DFT results

N9 Si7 (P2_1/m, No. 11) | DFT-r2SCAN | magnetization M 0.00 μB per atom
Ag3 Au3 In1 (Ama2, No. 40) | DFT-r2SCAN | magnetization M 0.00 μB per atom
Co1 Fe2 Ni3 (Cmmm, No. 65) | DFT-r2SCAN | magnetization M 1.64 μB per atom
Sc8C3P4 (R-3m) | DFT-r2SCAN (remark: the magnetic order is undecided) | magnetization M 0.07 μB per atom